First-principles data

monoclinic HfO2 (space group P21/c), W on Hf's site next to a vacancy of Hf, net spin 1 μB at charge -1 and 0 μB at charge -2
functional: DFT-r2SCAN
remark: one charge is never the lowest (negative U); such barriers missed their lab check, and real ones can be far lower
ΔE$_b$ for electron capture, q = -1 (classical, from potential energy curves along the configuration coordinate): 1.20 eV

monoclinic Ga$_2$O$_3$, Ca atom occupying a Ga lattice site next to a missing O atom, CN(O site) = 3 Ga at 1.91 Å on average, CN(Ga site) = 6 O at 2.00 Å on average, total moment 1 μ_B in the 0 charge state and 0 μ_B in the -1 charge state, using the metastable structure of the -1 charge state
functional: HISS
remark: one charge is never the lowest (negative U); such barriers missed their lab check, and real ones can be far lower
ΔE$_b$ for electron capture, q = 0 (classical, from potential energy curves along the configuration coordinate): 0.00 eV
ΔE$_b$ for e⁻ capture (Marcus), initial charge state 0: 0.00 eV

GaN, P atom occupying a N lattice site next to F in an interstitial position, net spin moment: 0 μB for charge +3, 1 μB for charge +2, metastable defect configuration for charge +2
functional: DFT-HSE06
remark: it has rearranged away from the named sites; one charge is never the lowest (negative U); such barriers missed their lab check, and real ones can be far lower
classical hole capture barrier at charge +2 from the configuration coordinate diagram: 0.45 eV

bixbyite In$_2$O$_3$, indium–oxygen divacancy, on In bonded to 6 O at 2.19 Å on average, magnetization 1 μB per cell at charge +2 and 0 μB per cell at charge +1
functional: DD-r²SCAN
remark: one charge is never the lowest (negative U); the host also self-traps holes; from an extrapolated curve; such barriers missed their lab check, and real ones can be far lower
classical hole capture barrier at charge +1 from the configuration coordinate diagram: 0.07 eV

GaP, native Ga interstitial, N↑ − N↓ equivalent to 0 μB at q = +1 and 1 μB at q = 0
functional: HISS
remark: one charge is never the lowest (negative U); one vibration describes it poorly; from an extrapolated curve; such barriers missed their lab check, and real ones can be far lower
ΔE$_b$ for electron capture, q = +1 (classical, from potential energy curves along the configuration coordinate): 0.25 eV
ΔE$_b$ for e⁻ capture (Marcus), initial charge state +1: 0.13 eV

beta-Si$_3$N$_4$, Tc atom occupying a Si lattice site, N↑ − N↓ equivalent to 2 μB at q = -5 and 1 μB at q = -6
functional: HISS
remark: an unsure charge correction; such barriers missed their lab check, and real ones can be far lower
ΔE$_b$ for electron capture, q = -5 (classical, from potential energy curves along the configuration coordinate): 0.08 eV
ΔE$_b$ for e⁻ capture (Marcus), initial charge state -5: 0.08 eV

α-quartz SiO2 (space group P3221), Ga on Si's site next to Zr on Si's site, net spin 1 μB at charge 0 and 0 μB at charge -1
functional: DFT-HSE06
remark: the pair isn't bound at some charges; the carrier changes its orbital on the way; from an extrapolated curve; such barriers missed their lab check, and real ones can be far lower
classical hole capture barrier at charge -1 from the configuration coordinate diagram: 0.04 eV

θ-Al$_2$O$_3$, Si atom occupying an Al lattice site, on Al bonded to 4 O at 1.77 Å on average, magnetization 1 μB per cell at charge 0 and 0 μB per cell at charge -1
functional: HISS
remark: one charge is never the lowest (negative U); a lower electronic state was found; such barriers missed their lab check, and real ones can be far lower
ΔE$_b$ for electron capture, q = 0 (classical, from potential energy curves along the configuration coordinate): 0.17 eV
ΔE$_b$ for e⁻ capture (Marcus), initial charge state 0: 0.16 eV